aqueous [Cu(NH3)4(H2O)]³⁺, square pyramidal, singlet | B3LYP-D4/C-PCM with no outer waters | d(O–H) of the most positively charged hydrogen: 0.971 Å | zero-point vibrational energy (ZPVE): 479.9 kJ mol⁻¹ | coordination number of Cu: 5
rhombohedral BaTiO3 [R3m], Mo on Ti's site | HSE06 (remark: a further charge may be stable) | highest stable charge state: 2 e